{"compound": "LiLaRu2O6", "space_group": "P4/mmm", "system": "at 5 GPa", "method": "DFT (PBE)", "remark": "doubtful", "net moment [μB per atom]": 0.10}
{"compound": "C2NbTa", "space_group": "P-6, no. 174", "method": "PET-OMat-S (machine-learned potential)", "shear modulus (Hill average) [GPa]": 116.6, "Young's modulus (Hill average) [GPa]": 302.1, "elastic constant C11 [GPa]": 370.5, "elastic constant C12 [GPa]": 192.4, "elastic constant C13 [GPa]": 134.0, "elastic constant C33 [GPa]": 574.3}
{"compound": "spinel CdIn2O4", "space_group": "Fd-3m, no. 227", "system": "constrained to the ZnIn2O4 lattice", "method": "DFT (PBE)", "mean distance to the nearest neighbour [Å]": 2.153, "mean distance from the Cd site to its 4 nearest neighbours [Å]": 2.150}
{"compound": "Ge3Si", "space_group": "R3m", "system": "-0.75% biaxial strain in the (0001) plane", "method": "Tersoff (force field)", "remark": "without LO-TO splitting", "top optical phonon [cm⁻¹]": 435}
{"compound": "O6Pb2SnTi", "space_group": "P4mm, no. 99", "system": "(001) plane strained biaxially by -3%", "method": "DFT (PBE)", "theoretical smallest direct gap [eV]": 1.846}
{"compound": "Ga3Hf3Ti2", "space_group": "P63/mcm, no. 193", "system": "(0001) plane strained biaxially by +1.6%", "method": "DFT (PBE)", "largest spin moment on one atom [μB]": 0.000}
{"compound": "Au2Pb", "space_group": "Fd-3m, no. 227", "system": "(001) plane strained biaxially by +2%", "method": "PET-OMat-S (machine-learned potential)", "remark": "without LO-TO splitting", "top optical phonon [cm⁻¹]": 167}
{"compound": "Ga4SSe3", "space_group": "P-6m2, no. 187", "method": "GLLB-SC", "theoretical band gap [eV]": 1.53}